Computed values

Crystal & Case & Method & Remark & Base-10 logarithm of the equilibrium fractional coverage of the intact adsorbate at 250 °C, without reactions \\
\hline
amorphous SiO$_{2}$ surface bearing 4.1 OH groups per nm² & bis(cyclopentadienyl)dimethylhafnium adsorbed on a full inhibitor layer of bis(dimethylamino)dimethylsilane (bound by SiMe2(NMe2)2 + H* → SiC4H12N* + C2H7N; 2.1 per nm²), cell footprint 1.45 nm², gas pressure set to 10 Pa & transition-state theory on ωB97M-V//r2SCAN+rVV10 & not checked against measurements; one patch of a glass that a learned potential made; the slab has a lower form; with estimated vibrations & -5.5 \\